First-principles data

Q: What does CCSD(T)//ωB97X-D3(BJ) give for the gas-phase dissociative electron attachment e⁻ + SiMe2(OSiH3) → SiMe(OSiH3)⁻ + CH3 (remark: not checked against measurements)?
A: The thermodynamic threshold energy at 0 K is 1.90 eV.

Q: What does ωB97M-V//ωB97X-D3(BJ) give for the electron-impact fragmentation of MnI(CO)4 gas into the anion MnI(CO)3⁻ and the cation CO⁺ (remark: not checked against measurements; the double hybrid and the other functionals disagree)?
A: The thermodynamic threshold energy at 0 K is 13.20 eV.